Computed values

rVV10 run on GaAlSeS (P3m1) finished: formation energy = -0.8 eV/atom
r²SCAN+rVV10 run on Al4NiRh5 (110) surface (P4/mmm, #123), 8.4 Å thick finished: DOS near E_F (about ±0.2 eV) = 0.503 states/eV per atom, spin polarization around the Fermi energy = -14.00 %, maximum spin magnetic moment on a single atom = 1.131 Bohr magnetons